alpha-quartz O2Si (P3221), Be_Si defect, μ_tot(q = -1) = 1 μB, μ_tot(q = -2) = 0 μB / r2SCAN (remark: this method missed its lab check) / (-1/-2) charge transition level above the VBM 2.75 eV / (-1/-2) charge transition level below the CBM 3.86 eV
amorphous In-Ga-Zn oxide (In:Ga:Zn = 10:1:1), O atom (bonded to 3 In and 1 Ga; 3.72 Å from the defect) at interstitial H (charge -1; as a hydroxyl; nearest metals In at 2.6 Å, Ga at 2.6 Å, Ga at 2.8 Å, In at 2.8 Å and In at 3.1 Å) / HSE06 on r2SCAN geometries (remark: such values missed their lab check; a learned potential made the glass; it may ionize in a larger cell; metals trap two of the electrons, and in HSE06 such forms are almost never as stable as charge +1; includes a lasting rearrangement of the glass) / oxygen-17 quadrupolar coupling C_Q 2.23 MHz
diamond-cubic Ge (Fd-3m), Cu_Ge defect / HSE06 (remark: a further charge may be stable; this method missed its lab check) / highest stable charge state 0.00 e
H/Ru(0001) (1 ML, fcc hollow), C atom (in C11H24HfN3, which has no bond to the surface; bonded to 3 H and N; 3.9 Å above the adsorbate-free surface's top heavy atom) of reacted HfCp(NMe2)3 (turned into C11H24HfN3 (with H from the slab, with no bond to the surface)), at a coverage of 0.99/nm² / r2SCAN+rVV10 (remark: other products may be lower) / smallest bond length d(C–H) 1.09 Å / maximum C–H bond length 1.10 Å / d_C-N 1.45 Å
gas-phase reaction AlH2(NEt2) → AlH2(NHEt) + C2H4 / transition-state theory on PBE0-D3(BJ) (remark: not checked against measurements) / log10 of the first-order rate coefficient at the high-pressure limit, in s⁻¹, at 200 °C -19.7 / log10 of the first-order rate coefficient at the high-pressure limit, in s⁻¹, at 300 °C -13.8 / log10 of the first-order rate coefficient at the high-pressure limit, in s⁻¹, at 400 °C -9.7
unsupported (101) nanosheet comprising 16 cationic layers of orthorhombic Pca21-ZrO2, bulk P ∥ c, clean slab, +/− faces set by P as cut / r2SCAN+rVV10 (remark: not checked against measurements; the film left that phase as it relaxed, and what it became depends on the search) / ECoN in cation layer 1 (numbered from the positive face of the polarization) 5.2 / ECoN in cation layer 2 (numbered from the positive face of the polarization) 5.8 / ECoN in cation layer 3 (numbered from the positive face of the polarization) 6.5 / ECoN in cation layer 4 (numbered from the positive face of the polarization) 6.3 / ECoN in cation layer 5 (numbered from the positive face of the polarization) 6.6 / ECoN in cation layer 6 (numbered from the positive face of the polarization) 6.5
wurtzite GaN with Si on 6.25% of the cation sites and compensating vacancies on 2.08% of the cation sites, stress-free, one quasi-random Ga44Si3N48 cell, lowest unconstrained path found for polarization reversal in 48 formula units / HSE06 on r2SCAN+rVV10 geometries / computed energy band gap (at the transition state) 2.5 eV
reaction step from Al(CH3)3* and MoO2Br2* to Al(CH3)3Br* and MoO2Br* on the Mo(111) facet / rev-vdW-DF2 (remark: this method missed its lab check; close to its periodic image, so may depend on the cell's size; a much lower path may exist; only an estimate, as no saddle converged; further bonds break past the saddle) / reaction barrier referenced to the separately adsorbed reactants 2.49 eV
gas-phase electron-impact dissociative ionization e + Si(SH)4 → Si(SH)3⁺ + SH + 2e / PBE0-D3(BJ)//ωB97X-D3(BJ) (remark: not checked against measurements) / thermochemical threshold at 0 K 10.36 eV
melt-quenched amorphous InGaZnO4 (quench rate 270 K/ps), O atom (bonded to 2 Ga and 1 Zn; 3.72 Å from the defect) at interstitial H (charge -1; as H on metal; nearest metals Zn at 1.6 Å, Zn at 1.8 Å, In at 2.7 Å, Zn at 3.2 Å and Zn at 3.6 Å) / r2SCAN (remark: not checked against measurements; a learned potential made the glass; the structure isn't a minimum in HSE06; usually not the lowest form at this charge; without the cell's charged background, about 0.2 eV higher per unit of positive charge; with the core hole its sign may differ) / O 1s BE shift (initial state only) vs. mean O BE of the defect-free film -0.06 eV / initial-state contribution to the O 1s binding energy shift, referenced to the same atom with no defect present 0.01 eV
CoH(PF3)4(ads) → CoH(PF3)3(ads) + PF3(ads) on mixed-terminated (Al/Co) CoAl(110) / harmonic transition-state theory on rev-vdW-DF2 (remark: this method missed its lab check on barriers; only an estimate, as no saddle converged; a reactant or product has no intact minimum; further bonds break past the saddle) / decadic logarithm of the forward rate coefficient in s⁻¹ at 200 °C 1.0 / decadic logarithm of the forward rate coefficient in s⁻¹ at 300 °C 3.1 / decadic logarithm of the forward rate coefficient in s⁻¹ at 400 °C 4.6 / log10 of the fraction of gas-phase collisions with the surface that lead to reaction at 300 °C -10.2
polar orthorhombic (Pca21) HfO2 with Ni on 9.38% of the cation sites and compensating vacancies on 4.69% of the O sites, stress-free, one quasi-random Hf29Ni3O61 cell, uniform polarization reversal through the tetragonal structure / r2SCAN (remark: not checked against measurements; probably an upper bound; an electronic state is unsure) / switching barrier Eb 45.1 meV per formula unit
atomic O adsorbed on hydroxylated anatase TiO2(001), with 4.7 terminal OH per nm², coverage 0.78 per nm² / RPA@PBEsol//r2SCAN+rVV10 (remark: not checked against measurements; the real surface's reconstruction is left out; a bond of the surface opens) / E_ads (negative for stable adsorption) -1.64 eV
bare tungsten(110), reaction Mo(NtBu)2(NMe2)2 → Mo(NtBu)(NMe2)2* + NtBu* (Mo(NtBu)2(NMe2)2 = bis(tert-butylimido)bis(dimethylamido)molybdenum) at a full inhibitor layer of butanal (bound by butanal → C4H7O* + ½ H2; 4.0 per nm²), 10 Pa gas pressure, 1.48 nm² cell / transition-state theory on rev-vdW-DF2//r2SCAN+rVV10 (remark: not checked against measurements; from a constrained structure, not a true saddle; its electronic state is in doubt; with estimated vibrations) / log10[k(250 °C)/s⁻¹] for the adsorbed precursor state reacting -55.6
amorphous InGaZnO_x (In/Ga/Zn molar ratio 1/2/1), Ga atom (bonded to 4 O; 3.18 Å from the defect) (the higher in coupling of 2 such) at interstitial H (charge +1; as a hydroxyl; nearest metals Zn at 2.5 Å, Zn at 2.5 Å, Zn at 2.5 Å, Ga at 3.2 Å and Ga at 3.2 Å) / r2SCAN (remark: such values missed their lab check; a learned potential made the glass) / C_Q(⁷¹Ga) 14.0 MHz / electric-field-gradient (EFG) asymmetry η 0.29
clean CoSi2(111) surface with Si–Co–Si trilayer termination, surface Si atom (bonded to 3 Co and Si, and to N of the adsorbate; 0.1 Å above the adsorbate-free surface's top heavy atom) beside intact adsorbed Zr(NEtMe)4, at a coverage of 0.91/nm² / r2SCAN on r2SCAN+rVV10 geometries / atoms-in-molecules (AIM) charge on Si in the ground state 0.91 e / net Bader charge of the core-ionized silicon atom, core-hole charge included 0.07 e
am-In2O3, O atom (bonded to 4 In at 2.18 to 2.34 Å), defect-free, melt-quenched sample 3 / r2SCAN (remark: such values missed their lab check; a learned potential made the glass) / oxygen-17 quadrupolar coupling C_Q 1.99 MHz / electric-field-gradient (EFG) asymmetry η 0.43
zinc-blende GaP (F-43m), vacancy of Ga, charge -2, spin 1/2, about C3v symmetry, nucleus: P with 4 Ga at 2.36 to 2.39 Å, 3.83 Å from the atom with the most spin, mean of 3 alike / HSE06 (remark: the isotropic part lacks core polarization) / isotropic hfcc a(³¹P) 44.1 MHz / b(³¹P) (A∥ = a + 2b) 16.2 MHz
LiF(100) surface, ligand transfer F* + Al(CH3)3 → CH3* + AlF(CH3)2, which hands CH3 to a top Li atom (originally bonded to 5 F), 1.18 nm^2 surface supercell / RPBE//r2SCAN+rVV10 (remark: not checked against measurements) / reactant adsorption energy before reaction (negative means binding) -0.18 eV
orthorhombic Cu4Na3S4 (Pbam), DFT-r2SCAN optimised structure, c0 < a0 < b0 / PBEsol / a-axis ρ₀λ figure of merit in the constant-mean-free-path approximation 813 ×10⁻¹⁶ Ω m² / (ρ₀λ)_b, constant mean free path 835 ×10⁻¹⁶ Ω m² / (ρ₀λ)_c, constant mean free path 13.9 ×10⁻¹⁶ Ω m² / ρ×λ figure of merit (constant mean free path, from the isotropic average of the conductivity tensor) 40.4 ×10⁻¹⁶ Ω m²
Si-doped monoclinic ZrO2 (P21/c) with 6.25% of cation sites substituted, epitaxial constraint: polar phase (001), biaxial strain +3%, orientation of lowest energy for this phase, 1 SQS, Zr30Si2O64 / LDA (remark: not checked against measurements) / minimum pseudocubic lattice parameter 5.069 Å / intermediate pseudocubic lattice parameter 5.154 Å / longest pseudocubic lattice constant 5.394 Å
Pb substituting for Al at the Σ5 (210)[001] symmetric tilt grain boundary in fcc Al, one Pb atom per 0.18 nm² of boundary, pulled along its normal at 0 K with the lateral lattice held, 32-site bicrystal 4.0 Å across at its narrowest with boundaries 15 Å apart / r2SCAN (remark: not checked against measurements; usually a few % past an instability) / theoretical strength σth (maximum normal stress in tension) 5.2 GPa
the gas-phase dissociative ionization e⁻ + ZnCl(OH) → ZnCl⁺ + OH + 2 e⁻ / PBE0-D3(BJ)//ωB97X-D3(BJ) (remark: not checked against measurements) / thermochemical threshold at 0 K 12.94 eV
C2H4 adsorbed on the amorphous HfO2 surface carrying 6.7 OH per square nanometre, not dissociated, surface concentration 0.84E14 cm-2 / rev-vdW-DF2//r2SCAN+rVV10 (remark: not checked against measurements; one small patch, and a learned potential made the glass) / E_ads (negative for stable adsorption) -0.40 eV